Compound & System & Functional & Remark & Quadrupole interaction constant C_Q of the ⁷¹Ga nucleus [MHz] \\
\hline
InGaZnO$_{4}$ (amorphous, low density, 5.53 g/cm³) & Ga atom (bonded to 4 O; to 5 O without the defect; 2.50 Å from the defect) at an O vacancy (charge +2; the missing O was bonded to 2 In and 2 Ga; nearest metals In at 2.3 Å, Ga at 2.5 Å, In at 2.6 Å, Ga at 3.0 Å and Ga at 3.3 Å) & HSE06 on r2SCAN geometries & such values missed their lab check; a learned potential made the glass & -23.1 \\